Simulation summary

Compound, Symmetry, Functional, Computed band gap [eV]
orthorhombic Ba2GdInTe5, "Cmc21, No. 36", PBE0, 2.11